First-principles data

At the r2SCAN+U level, Na2Mn3O7 (P-1) shows a shear modulus of 33 GPa and a Young's modulus (Y) of 89 GPa.